DFT results

Compound & Case & Functional & Remark & Result \\
\hline
amorphous InGaZnO$_4$ & O atom (bonded to 1 In, 1 Ga and 2 Zn; 3.38 Å from the defect) at an O vacancy (charge +2; the missing O was bonded to 2 In, 1 Ga and 1 Zn; nearest metals In at 2.3 Å, Zn at 2.4 Å, In at 2.5 Å, Ga at 2.8 Å and Zn at 3.3 Å) & LAK on r2SCAN geometries & such values missed their lab check; a learned potential made the glass & C_Q (e²qQ/h) of ¹⁷O 2.75 MHz \\
AlCl3 on a (2×1)-O overlayer at threefold hollows on Mo(110), θ_O = 1/2 ML & adsorbed without dissociation, 0.89/nm² & rev-vdW-DF2 & not checked against measurements; counts from the monomer, though the vapour can be largely dimers; at best metastable, as a reacted form is lower in r2SCAN+rVV10 & adsorption energy E$_{ads}$ (negative = exothermic) -1.94 eV \\
alpha-quartz SiO$_2$ & selenium-on-oxygen substitution (Se$_{O}$), spin magnetic moments of 1 and 0 μB in charge states +1 and 0, respectively & hybrid DFT (HSE06) & - & generalized coordinate change ΔQ, charge states +1/0 1.76 amu^½ Å; peak atomic displacement for the +1/0 charge-state pair 0.12 angstrom \\
Cl atom adsorbed on the N/Ti-terminated (100) surface of TiN & - & optB88-vdW//rev-vdW-DF2 & the same calculation in rev-vdW-DF2 missed its lab check on binding energies & harmonic-oscillator adsorption free energy at 10 Pa, 200 °C -3.04 eV; harmonic-oscillator adsorption free energy at 10 Pa, 300 °C -2.84 eV; harmonic-oscillator adsorption free energy at 10 Pa, 400 °C -2.64 eV \\